GGA-PBEsol gives PbNi10SiAs2 [I4/mmm] (remark: doubtful: the cell and its end members may not have kept one structure) an energy of mixing from Ni5PbAs and Ni5SiAs in the P4/mmm structure of 22.15 meV/atom.